the gas-phase dissociative ionization e⁻ + MoO2Me → MoO2 + CH3⁺ + 2 e⁻; B2GP-PLYP-D3(BJ)//ωB97X-D3(BJ) (remark: not checked against measurements); thermochemical threshold energy at 0 K 12.80 eV
gas-phase ion-pair formation e⁻ + ZnMe(NC4H8) → ZnMe⁻ + NC4H8⁺ (rearranged) + e⁻, ligand: pyrrolidino; PBE0-D3(BJ)//ωB97X-D3(BJ) (remark: not checked against measurements); thermochemical threshold energy at 0 K 7.30 eV
gas-phase dissociative electron attachment e⁻ + AlMe2(OPh) → AlMe(OPh) + CH3⁻; ωB97M-V//ωB97X-D3(BJ) (remark: not checked against measurements); thermochemical threshold energy at 0 K 3.61 eV
the gas-phase dissociative ionization e⁻ + MgCpBr → MgCp + Br⁺ + 2 e⁻; CCSD(T)//ωB97X-D3(BJ) (remark: not checked against measurements); thermochemical threshold energy at 0 K 15.93 eV
gas-phase dissociative electron attachment e⁻ + Al(iBu)3 → Al(iBu)2 + iBu⁻; PBE0-D3(BJ)//ωB97X-D3(BJ) (remark: not checked against measurements); thermochemical threshold energy at 0 K 3.29 eV
dissociative electron attachment to gas-phase GaH2 yielding H⁻ and GaH; PBE0-D3(BJ)//ωB97X-D3(BJ) (remark: not checked against measurements); thermochemical threshold energy at 0 K 1.09 eV
gas-phase dissociative electron attachment e⁻ + WCp(NO) → W(NO)⁻ + Cp; B2GP-PLYP-D3(BJ)//ωB97X-D3(BJ) (remark: not checked against measurements; a ground state's spin is unsure); thermochemical threshold energy at 0 K 2.74 eV
gas-phase dissociative electron attachment e⁻ + 1,4-C6H4F2 → C6H4F⁻ (SMILES Fc1cc[c]cc1) + F, parent molecule: 1,4-difluorobenzene; B2GP-PLYP-D3(BJ)//ωB97X-D3(BJ) (remark: not checked against measurements); thermochemical threshold energy at 0 K 4.11 eV
gas-phase ion-pair formation e⁻ + Ir(iPr-amd)(CO) → Ir(CO)⁻ + iPr-amd⁺ (rearranged) + e⁻, iPr-amd: N,N'-diisopropylacetamidinato; B2GP-PLYP-D3(BJ)//ωB97X-D3(BJ) (remark: not checked against measurements); thermochemical threshold energy at 0 K 7.86 eV
gas-phase dissociative ionization e⁻ + CH2Ph → Ph⁺ + CH2 + 2 e⁻, parent molecule: benzyl radical; ωB97M-V//ωB97X-D3(BJ) (remark: not checked against measurements); thermochemical threshold energy at 0 K 13.38 eV
the gas-phase dissociative electron attachment e⁻ + n-Si4H10 → Si2H5⁻ + Si2H5, parent molecule: tetrasilane; ωB97M-V//ωB97X-D3(BJ) (remark: not checked against measurements); thermochemical threshold energy at 0 K 1.29 eV
the gas-phase dissociative electron attachment e⁻ + IrH(CO)4 → Ir(CO)4⁻ + H; B2GP-PLYP-D3(BJ)//ωB97X-D3(BJ) (remark: not checked against measurements); thermochemical threshold energy at 0 K -0.05 eV
reaction GeF2(OH)2(g) + e⁻ → GeF(OH)2⁺(g) + F⁻(g) + e⁻; PBE0-D3(BJ)//ωB97X-D3(BJ) (remark: not checked against measurements); thermochemical threshold energy at 0 K 10.45 eV
gas-phase EI fragmentation NiCl(NH2) + e⁻ → [Ni(NH2)]⁺ + Cl + 2e⁻; r²SCAN-D4//ωB97X-D3(BJ) (remark: not checked against measurements); thermochemical threshold energy at 0 K 12.02 eV
dissociative electron attachment to gas-phase SiH3I yielding I⁻ and SiH3; ωB97M-V//ωB97X-D3(BJ) (remark: not checked against measurements); thermochemical threshold energy at 0 K 0.18 eV
gas-phase ion-pair formation e⁻ + C6H5I → C6H4I⁺ (SMILES Ic1[c]cccc1) + H⁻ + e⁻, parent molecule: iodobenzene; B2GP-PLYP-D3(BJ)//ωB97X-D3(BJ) (remark: not checked against measurements); thermochemical threshold energy at 0 K 12.53 eV